First-principles data

PET-OMAD-S (machine-learned potential) gives cubic Pb$_3$ScS$_4$ in Pm-3m an elastic Debye temperature of 221.1 K.
MACE-MPA-0 (machine-learned potential) gives rock-salt CaS in Fm-3m (+2.4% biaxial strain in the (001) plane, other dimensions held) an energy relative to the unstrained cell of 11.36 meV/atom and a mean in-plane stress, positive in tension of 3.035 GPa.
MACE-MPA-0 (machine-learned potential) gives rhombohedral B$_2$AsSb in R3m (+1.5% [0001] uniaxial strain) an energy relative to the unstrained cell of 2.084 meV/atom and a uniaxial stress, positive in tension of 2.764 GPa.
PET-OMAD-S (machine-learned potential) predicts that tetragonal HgCdY$_2$ in P4/mmm has a transverse speed of sound in a polycrystal of 1.775 km/s and an elastic Debye temperature of 202.8 K.